DFT results

Y4SnC2Bi (space group P-6m2), (11-20) surface, 9.0 Å film; HSE06 (remark: doubtful: it includes the strain energy of another functional's geometry); surface energy γ: 1.20 J/m²
Li2CdSb (space group Fm-3m), (110) surface, 4.7 Å film; PBEsol; surface energy γ: 0.51 J/m²
CeGaO3 (space group Pnma), (001)-oriented surface, 8.1 Å slab; SevenNet-l3i5 (machine-learned potential); surface energy γ: 0.78 J/m²
K2UO4 (space group I4/mmm), (001)-oriented surface, 6.6 Å slab; r2SCAN+SOC (remark: doubtful: it includes the strain energy of another functional's geometry); surface energy γ: 0.23 J/m²